Computed values

With TASK, we obtain for hexagonal gadolinium(III) oxide a largest spin moment on one atom of 6.746 μB.